Li<sub>2</sub>TaNbO<sub>6</sub> (lithium tantalum niobium oxide) (space group Amm2, no. 38), biaxially strained by +0.75% in the (100) plane | HSE06@PBE | theoretical band gap 5.42 eV